Calculated properties

With hybrid DFT (HSE06), we obtain for a neutral vanadium monovacancy in InVO₄ in Pnc2 (24-site supercell) (remark: doubtful) a computed largest energy gap near the Fermi level of 0.945 eV.

With DFT (r2SCAN), we obtain for a neutral Al monovacancy in Zr₅AlSb₃ in P6₃/mcm (36-site supercell) an average outward displacement of the defect's nearest neighbors of -0.039 Å and a maximum host-atom displacement Δr_max of 0.062 Å.

Calculations on a C substitutional on S in 1T-NbS₂ in P3̄m1 (with 2.78% carbon) with optB88-vdW (remark: doubtful: the cells may differ in a second way, such as a distortion that only some of them made, so their differences needn't come from the stated change) yield a DOS near EF (about ±0.4 eV) of 0.484 states/eV per atom.

With hybrid DFT (HSE06), we obtain for the (010) face of Y₂CuAl₃ in Cm (6.6-Å-thick slab) a computed energy band gap of 0.00 eV.

With DFT (r2SCAN), we obtain for the (100) face of PdAgO₂ in C2/m (17.2-Å-thick slab) a mean nearest-neighbor separation of 2.052 Å, a slab thickness d between the centres of the outermost atoms of 15.96 Å and a shortest interatomic distance of 1.985 Å.

Calculations on neutral antisite Sn on the Mg sublattice (5-fold site) in SrMg₂Sn₂ in P4/nmm (30-site supercell) with DFT (r2SCAN) yield an average outward displacement of the defect's nearest neighbors of 0.076 Å and a maximum host-atom displacement Δr_max of 0.092 Å.

Calculations on ZrRhAs in F4̄3m with TASK yield a computed largest energy gap near the Fermi level of 1.632 eV and a computed energy of the lowest unoccupied state relative to the highest occupied state of 1.632 eV.

Calculations on a S substitutional on Sb (site 5 of 6) in In₃Ga₂AlSb₆ in Pmm2 (1/12 substitution) with DFT (r2SCAN) yield a lattice constant a of 4.481 Å, a unit cell dimension b of 4.477 Å, a c of 18.88 Å, a mean distance between the dopant and its 4 nearest neighbours of 2.598 Å and a relative change in mean atomic volume of -1.462 %.